DFT results

MS-B86bl run on C6 Cr1 Mo2 Nb1 W2 [Cm] finished: V/N = 10 Å³/atom
CHGNet 0.3.0 (machine-learned potential) run on Ag2 Ni1 O2 Se2 Sr2 [I4/mmm] finished: V/N = 19 Å³/atom
r2SCAN+rVV10 run on Pt1 Sr1 Zn1 [P-6m2] finished: V/N = 23 Å³/atom
PET-OMat-S (machine-learned potential) run on Al1 Cu1 Pd1 Zn1 [F-43m] finished: V/N = 14 Å³/atom
rVV10 run on Mo4S2Te5Se [Pm] finished: V/N = 24 Å³/atom
PBEsol run on PbSnSSe [C2/m] finished: V/N = 26 Å³/atom
r²SCAN run on Sr2Ni [P-1] finished: V/N = 38 Å³/atom
r2SCAN+rVV10 run on NaCrF6 [Fm-3m] finished: V/N = 16 Å³/atom